Computed values

With SevenNet-0 (machine-learned potential), we obtain for CaCuO2 (P2_1/m) an average volume per atom of 13.0 Å3/atom.